Simulation summary

r²SCAN on HSE06 geometries predicts that As on O's site in wurtzite ZnO (P63mc) (charge 0, spin 1/2, about Cs symmetry, nucleus: Zn with 3 O at 1.96 to 1.98 Å and 1 As at 2.35 Å, 2.35 Å from the atom with the most spin) has an eQV_zz/h (⁶⁷Zn) of 16.7 MHz and a net spin within the atom's Voronoi cell of 0.047 electrons.